DFT results

4H-SiC, vanadium-for-C substitution, 4H phase, V displaced from the quasi-cubic C site into an interstitial-vacancy-like geometry, +3 charge state, without phonon-electron scattering, isotropic average | r2SCAN + T-matrix and Boltzmann transport (remark: this method missed its lab check on dopants that give free carriers; the defect's scattering is probably a little low) | lattice thermal conductivity (LTC) with 1 × 10^17 defects/cm^3 at T = 300 K 426 W/(m K) | 300 K lattice thermal conductivity at a defect density of 1E18 cm-3 403 W/(m K) | lattice thermal conductivity (LTC) with 1 × 10^19 defects/cm^3 at T = 300 K 300 W/(m K) | lattice contribution to the thermal conductivity at 300 K with 1 × 10²⁰ defects per cm³ 148 W/(m K)